Computed values

1. Cd4ZnO5 (R3m): r2SCAN+rVV10 heat of formation -1.25 eV per atom